Computed values

When a 5-layer stack of WSe2 in AbA BcB CaC AcA BaB stacking (sites lettered from the bottom, anions in capitals) is calculated with DFT-LDA (remark: not checked against measurements; the LDA lacks long-range dispersion), the interlayer adhesion energy per interface is 12.70 meV/Å².
We ran DFT-LDA on a 5-layer stack of BN in Ab Ba Cb Bc Cb stacking (registry given bottom first, anions in caps) (remark: not checked against measurements; the LDA lacks long-range dispersion) and found that its interlayer adhesion energy per interface is 10.09 meV/Å².
We ran r²SCAN+rVV10 on a 5-layer stack of WS2 in AbA CaC AbA BaB AcA stacking (registry given bottom first, anions in caps) (remark: not checked against measurements) and found that its interlayer adhesion energy per interface is 22.42 meV/Å², its out-of-plane potential difference (top minus bottom, in vacuum) is -55.2 mV and its P_2D (out of plane, positive upward) is -0.489 pC/m.
We ran r²SCAN+rVV10 on a 5-layer stack of MoS2 in AbA BcB CaC AbA CaC stacking (registry given bottom first, anions in caps) (remark: not checked against measurements) and found that its interlayer adhesion energy per interface is 22.13 meV/Å².